When an I atom (bonded to Si, and to Mo of the surface) of intact adsorbed SiH2I2 on Mo(110) with one threefold-site O atom per two top-layer Mo atoms (2×1 periodicity) (surface coverage 0.89 nm⁻²) is calculated with r2SCAN ΔSCF on r2SCAN+rVV10 geometries (remark: not checked against measurements; at best metastable, as a reacted form is lower), the I 3d5/2 core-level shift (CLS) from I bound to Si in gas-phase SiH<sub>2</sub>I<sub>2</sub> after conversion to the vacuum scale by adding the adsorbate-free surface's work function is -0.98 eV, the initial-state component of the I 3d5/2 binding energy shift with respect to I bound to Si in gaseous SiH<sub>2</sub>I<sub>2</sub>, vacuum-referenced by adding the adsorbate-free surface's work function is 1.47 eV and the screening term in ΔE<sub>B</sub>(I 3d5/2) relative to Si-bound I in SiH<sub>2</sub>I<sub>2</sub>(g), with the adsorbate-free work function φ added to the Fermi-referenced E<sub>B</sub> is -2.45 eV.

When the gas-phase reaction NbCp(CO)4 → NbCp(CO)3 + CO is calculated with a collision-limit estimate on r2SCAN-D4//PBE0-D3(BJ) with Lindemann falloff (remark: not checked against measurements; a ground state's spin is unsure; the products need a change of spin), the log10 of the upper limit to the rate constant in s⁻¹ at 300 °C in 100 Pa of N<sub>2</sub> is 1.2.

When polar orthorhombic (Pca21) ZrO<sub>2</sub> with Sr on 3.12% of the cation sites and compensating vacancies on 1.56% of the O sites (epitaxially strained to the (111) plane of the polar phase at -1% biaxial strain, in its own lowest-energy orientation, single Zr<sub>31</sub>SrO<sub>63</sub> SQS) is calculated with r2SCAN+rVV10, the mean Bader net atomic charge on strontium is 1.59 e, the mean Bader net atomic charge on zirconium is 2.68 e and the mean Bader net atomic charge on oxygen is -1.35 e.

When polar orthorhombic Hf<sub>0.5</sub>Zr<sub>0.5</sub>O<sub>2</sub> (space group 29) with a cation-site Sn fraction of 18.8% (fully relaxed, one Hf<sub>13</sub>Zr<sub>13</sub>Sn<sub>6</sub>O<sub>64</sub> SQS, lowest unconstrained polarization switching pathway found for 32 f.u.) is calculated with r2SCAN+rVV10 (remark: not checked against measurements; the saddle is unconfirmed), the ferroelectric switching energy barrier is 26.9 meV per formula unit.

When the gas-phase dissociative ionization e⁻ + Te(SiMe3)F → TeF⁺ + SiMe3 + 2 e⁻ is calculated with B2GP-PLYP-D3(BJ)//ωB97X-D3(BJ) (remark: not checked against measurements), the thermochemical threshold at 0 K is 11.95 eV.

We ran PBE0-D3(BJ)/SMD//B3LYP-D4 on the aqueous cleavage of the Si-Si bond of SiH-Si at a corner of a ten-atom cage cut from silicon and capped with H, as on a (111) face (a cluster model of silicon) by HF (3 extra explicit H2O, [etchant] = 1 M, direct, adduct-free alternative to the lowest pathway found) (remark: this method missed its lab check) and found that its activation free energy at 25 °C (largest rise from the reactants or any earlier minimum) is 138.5 kJ/mol.

We ran r2SCAN+rVV10//rev-vdW-DF2 on SiBr adsorbed on Si-terminated tetragonal WSi2(112) (remark: the same calculation in rev-vdW-DF2 missed its lab check) and found that its formation energy relative to SiH<sub>4</sub>(g), HBr(g) and H<sub>2</sub>(g) is -1.24 eV.

We ran hybrid DFT (HSE06) on Al on Zn's site next to a vacancy of In in InGaZnO4 (space group P2/m) (with its cations ordered, in its lowest form at each charge) (remark: not checked against measurements) and found that its relaxation volume in charge state -2 with the Fermi level at the valence band maximum is -4.4 Å^3, its relaxation volume for q = -2, E<sub>F</sub> at the CBM is -11.8 Å^3, its linear strain dependence of the formation energy under in-plane biaxial tension on (001), defect charge -2, Fermi level pinned at the valence band edge is 40 meV/% and its formation energy change per unit tensile strain under [100] uniaxial stress, q = -2, E<sub>F</sub> at the valence band maximum is 35 meV/%.

We ran optB88-vdW//rev-vdW-DF2 in VASP on D022 Al<sub>3</sub>Ta (space group I4/mmm, tetragonal) and found that its enthalpy of formation is -0.32 eV per atom. As measured, it has a formation enthalpy of -95.3 kJ/mol (298 K, Knudsen effusion mass spectrometry).

We ran hybrid DFT (HSE06) on a Si atom (bonded to 4 Si at 2.35 to 2.36 Å; 2.1 Å into the Si from the interface) in a stack of pseudomorphic Ge on Si(001) (remark: one small model of the interface) and found that its silicon partial atomic charge (IAO scheme, ground state) is 0.00 e.

We ran a mean-field microkinetic model on optB88-vdW//rev-vdW-DF2 (worse than guessing on published processes) on Rh(211) surface under thermal ALD of Rh with [RhCl(PF3)2]2, O2 and H2 supplied in turn (doses: 10 Pa for 2 s then 100 Pa for 10 s then 100 Pa for 10 s, with 5 s purges) (remark: this model missed its lab check; every site acts as a step edge in the model; saturation is unsure, as dense layers rebuild the surface; unlimited, CVD-like growth from an endless supply of gas) and found that its net GPC (Rh, 400 °C) is 30 atoms/nm².

We ran RPBE on silver in fcc copper at the (111)/(-1-15)[1-10] asymmetric tilt boundary (Σ = 9) (1 solute atom per 1.00 nm²) (remark: the same calculation in r2SCAN missed its lab check) and found that its E<sub>seg</sub> at the most favorable segregation site, relative to a substitutional site in bulk Cu (negative if bound) is -0.37 eV.

We ran HSE06 ΔSCF on r2SCAN+rVV10 geometries on a C atom (in a molecule with no bond to the surface; bonded to 3 H and C) of intact adsorbed BuPO3H2 on α-cristobalite SiO<sub>2</sub>(101) slab with single (Q3) silanols at a coverage of 4.9 nm⁻² (surface coverage 0.61 nm⁻²) (remark: not checked against measurements) and found that its core-level C 1s binding-energy shift (relative to C bonded to 3 H and C in gaseous BuPO3H2) is -0.27 eV.

We ran dielectric-dependent range-separated hybrid r2SCAN on Ta on Mo's site beside an adatom of H in free-standing monolayer 2H-MoSe2 (remark: the same atoms are lower as another defect; such values missed their lab check) and found that its trap level E<sub>t</sub> − E<sub>v</sub> (+1/0) is -0.04 eV, its trap depth E<sub>c</sub> − E<sub>t</sub> (+1/0) is 2.47 eV, its ε(+1/0) − E<sub>vac</sub> is -6.02 eV, its trap level E<sub>t</sub> − E<sub>v</sub> (0/-1) is 2.09 eV, its trap depth E<sub>c</sub> − E<sub>t</sub> (0/-1) is 0.35 eV and its ε(0/-1) − E<sub>vac</sub> is -3.90 eV.

When an isolated Sr⁰–Sn⁰ atom pair (lowest electronic state found, classical scattering, repulsive part of the potential, vs. center-of-mass energy) is calculated with scalar-relativistic PBE0 (remark: not checked against measurements), the elastic momentum-transfer cross section Q<sub>m</sub> at 100 eV is 5.40 Å², the elastic momentum-transfer cross section Q<sub>m</sub> at 300 eV is 3.31 Å², the elastic momentum-transfer cross section Q<sub>m</sub> at 1000 eV is 1.83 Å² and the elastic momentum-transfer cross section Q<sub>m</sub> at 3000 eV is 0.965 Å².

We ran r2SCAN+rVV10 on a gain peak (mostly the O-H stretch of weakly hydrogen-bonded OH bonded to Ge; the lower in wavenumber of 2 such) in the infrared difference spectrum (after less before, reacting groups only, field normal to the surface, 20 cm-1 line width) of the step O-H* + SiMe3(NMe2) → O-SiMe3* + HNMe2 on Ge(100)-(2×1) with 0.5 ML OH and 0.5 ML H (one of each on every dimer, OH all on one side of the row) (1.3 nm² surface cell) (remark: the product may have lower forms) and found that its harmonic frequency is 3658 cm⁻¹.

When the reaction Ni(iPr-dad)2(g) + 3 SiH2I2(g) → NiSi2(s) + 2 CH3CN(g) + SiI2(g) + 5 C2H2(g) + 2 HCN(g) + 8 H2(g) + 4 HI(g) (iPr-dad: 1,4-diisopropyl-1,4-diazabutadiene) is calculated with r2SCAN+rVV10//rev-vdW-DF2 (remark: this method missed its lab check, putting depositions too far uphill), the electronic reaction energy ΔE<sub>r</sub> is 24.47 eV, the reaction free energy at 200 °C with each gas at 1 bar is 9.35 eV, the reaction free energy at 300 °C with each gas at 1 bar is 6.74 eV and the reaction free energy at 400 °C with each gas at 1 bar is 4.09 eV.

We ran DFT (r2SCAN) on polar orthorhombic (Pca21) HfO2 with Ba on 3.12% of the cation sites and compensating vacancies on 1.56% of the O sites (clamped to the polar phase's (001) plane at +3% biaxial strain, in its own lowest orientation, one quasi-random Hf31BaO63 cell) (remark: not checked against measurements) and found that its shortest cell edge in the pseudocubic setting is 4.977 Å, its intermediate pseudocubic lattice parameter is 5.184 Å and its long-axis lattice parameter of the pseudocubic cell is 5.427 Å.

When the gas-phase reaction BiH2(NEtMe) → BiH3 + MeN=CHMe is calculated with ωB97M(2)//PBE0-D3(BJ) (remark: not checked against measurements), the H<sub>TS</sub> − H<sub>reactants</sub> at 298 K, single step is 250.1 kJ/mol.

We ran ωB97M-V//ωB97X-D3(BJ) on the gas-phase dissociative ionization e⁻ + RuCp(dmpd) → RuCp⁺ + dmpd + 2 e⁻ (dmpd: 2,4-dimethylpentadienyl) (remark: not checked against measurements) and found that its thermochemical threshold at 0 K is 10.80 eV.

When the metathesis reaction SiHCl<sub>3</sub> + SiH<sub>2</sub>I<sub>2</sub> → SiHCl<sub>2</sub>I + SiH<sub>2</sub>ClI in the gas phase is calculated with transition-state theory with Eckart tunneling on PW6B95-D3(BJ)//ωB97X-D3(BJ) (remark: not checked against measurements), the log₁₀ of the rate coefficient in cm³ molecule⁻¹ s⁻¹ at 100 °C in the high-pressure limit is -36.5, the log₁₀ of the rate coefficient in cm³ molecule⁻¹ s⁻¹ at 200 °C in the high-pressure limit is -31.9, the log₁₀ of the rate coefficient in cm³ molecule⁻¹ s⁻¹ at 300 °C in the high-pressure limit is -28.9 and the log₁₀ of the rate coefficient in cm³ molecule⁻¹ s⁻¹ at 400 °C in the high-pressure limit is -26.8.

When the aqueous cleavage of the Si-Si bond of SiH(GeH3)(SiH3)-SiH3 (a cluster model of SiGe) by water (3 further explicit waters, in pure water, direct path with no adduct) is calculated with ωB97M-V/SMD//B3LYP-D4 (remark: this method missed its lab check), the electronic part (gas phase) of the Gibbs activation barrier at 25 °C is 164.5 kJ/mol, the continuum solvation term of the activation Gibbs energy ΔG‡ at 25 °C is -58.7 kJ/mol, the zero-point energy contribution to the Gibbs free energy of activation at 25 °C is -8.3 kJ/mol, the thermal enthalpy correction to ΔG‡ (excluding ZPE) at 25 °C is -1.4 kJ/mol and the −TΔS contribution to ΔG‡ at 25 °C is 47.0 kJ/mol.

We ran ωB97M-V//ωB97X-D3(BJ) on the gas-phase DEA channel ZrCl<sub>4</sub>(OH<sub>2</sub>) + e⁻ → ZrCl<sub>4</sub>⁻ + H<sub>2</sub>O (remark: not checked against measurements) and found that its thermochemical threshold at 0 K is -1.05 eV.

We ran DLPNO-CCSD(T)/CBS//B3LYP-D4 plus ωB97M-V/SMD solvation on Ga(OH)<sub>2</sub>(H<sub>2</sub>O)–AsH<sub>2</sub> + H<sub>3</sub>O⁺(aq) (Ga–As acid hydrolysis, GaAs cluster model) (hydrolysis reaction, 3 additional explicit waters, etchant concentration 1 mol/L) (remark: this method missed its lab check; the change with temperature is unreliable; the metal has fewer neighbors than in many solids, so may react far more easily than its film; the metal may hold too few waters; ωB97M-V's barriers on metals are below measured ones) and found that its log10 k (Eyring, per bond, k in s⁻¹, 80 °C, 1 M etchant) is 0.4 and its log10 k (Eyring, per bond, k in s⁻¹, 160 °C, 1 M etchant) is 0.7.

We ran r2SCAN+rVV10 on wurtzite-type GaN with beryllium substituted on 8.33% and zirconium on 8.33% of the cation sites (zero stress, one Ga<sub>40</sub>Be<sub>4</sub>Zr<sub>4</sub>N<sub>48</sub> special quasirandom structure (SQS), single-domain) and found that its frozen-ion piezoelectric constant e33 is -0.91 C/m2, its internal-strain term of e33 is 1.96 C/m2 and its clamped-ion C33 is 439 GPa.

We ran ωB97M-V//ωB97X-D3(BJ) on the gas-phase dissociation TeOF3⁻ → TeF3⁻ + O (remark: not checked against measurements) and found that its dissociation energy at 0 K is 4.55 eV.

We ran PBEsol (partly with r2SCAN force constants) + T-matrix and Boltzmann transport on the Y<sub>Si</sub> defect in β-Si<sub>3</sub>N<sub>4</sub> (charge state -1, free-carrier scattering neglected, defect concentration 1 × 10²⁰ cm⁻³) (remark: the same calculation in r2SCAN missed its lab check on dopants that give free carriers; this method makes the pure crystal's conductivity far too high) and found that its mode-averaged phonon scattering rate at 2 THz due solely to defect-induced mass disorder is 0.90 ns⁻¹, its mode-averaged phonon scattering rate at 3 THz due solely to defect-induced mass disorder is 7.1 ns⁻¹, its mode-averaged phonon scattering rate at 4 THz due solely to defect-induced mass disorder is 24 ns⁻¹, its mode-averaged phonon scattering rate at 6 THz due solely to defect-induced mass disorder is 140 ns⁻¹, its mode-averaged phonon scattering rate at 8 THz due solely to defect-induced mass disorder is 75 ns⁻¹ and its mode-averaged phonon scattering rate at 12 THz due solely to defect-induced mass disorder is 55 ns⁻¹.

We ran transition-state theory with Eckart tunneling on ωB97M-V//ωB97X-D3(BJ) on the metathesis reaction SnCl<sub>4</sub> + SiH<sub>2</sub>Cl<sub>2</sub> → SnHCl<sub>3</sub> + SiHCl<sub>3</sub> in the gas phase (remark: not checked against measurements) and found that its log₁₀ reaction probability per collision (100 °C, high-pressure limit) is -24.0, its log₁₀ reaction probability per collision (200 °C, high-pressure limit) is -20.1, its log₁₀ reaction probability per collision (300 °C, high-pressure limit) is -17.6 and its log₁₀ reaction probability per collision (400 °C, high-pressure limit) is -15.8.

When gaseous ClCN (name: cyanogen chloride) is calculated with ωB97M-V without VV10//ωB97X-D3(BJ), the μ is 3.00 D and the electronic contribution to the mean static polarizability is 4.57 Å^3.

When an N vacancy in the interfacial region of pseudomorphic Al<sub>0.5</sub>Ga<sub>0.5</sub>N on GaN(0001) (1.0 Å deep in Al<sub>0.5</sub>Ga<sub>0.5</sub>N, from interface 1 (Ga-polar (0001) GaN against Al<sub>0.5</sub>Ga<sub>0.5</sub>N), coordinated by 1 Al and 3 Ga) is calculated with DFT (r2SCAN) (remark: one site in one model; the same calculation in HSE06 missed its lab check), the defect effective U parameter centered on charge state +2 is 0.00 eV, the defect effective U parameter centered on charge state +1 is 2.59 eV, the defect effective U parameter centered on charge state 0 is 0.25 eV and the defect effective U parameter centered on charge state -1 is 0.86 eV.

When an ordered alloy with Mg on 1 of 8 Ga sites in GaAs (space group F-43m) (neutral Ga7MgAs8 cell of symmetry F-43m, in shear on (111) along [11-2], other stresses relaxed) is calculated with DFT (r2SCAN), the volume strain ε<sub>V</sub> under 1.4% applied shear strain is 0.0 %, the volume strain ε<sub>V</sub> under 3.5% applied shear strain is 0.0 %, the volume strain ε<sub>V</sub> under 7% applied shear strain is -0.1 %, the volume strain ε<sub>V</sub> under 10.5% applied shear strain is -0.2 %, the volume strain ε<sub>V</sub> under 14% applied shear strain is -0.5 % and the volume strain ε<sub>V</sub> under 17.5% applied shear strain is -0.8 %.

We ran HSE06 + Boltzmann transport with a constant mean free path on ZrBi (space group Cmcm, orthorhombic) (r2SCAN-optimized geometry with lattice parameters a < b < c) (remark: not checked against measurements) and found that its Δρ<sub>⊥</sub>/ρ<sub>0</sub> (orbital, averaged over three axes, Bλ = 100 T·nm) is 1.1 %, its Δρ<sub>⊥</sub>/ρ<sub>0</sub> (orbital, averaged over three axes, Bλ = 1000 T·nm) is 31 %, its longitudinal Lorentz-force magnetoresistance Δρ/ρ<sub>0</sub> (three-axis mean, B × mean free path = 100 T nm) is 0.38 % and its longitudinal Lorentz-force magnetoresistance Δρ/ρ<sub>0</sub> (three-axis mean, B × mean free path = 1000 T nm) is 8.2 %.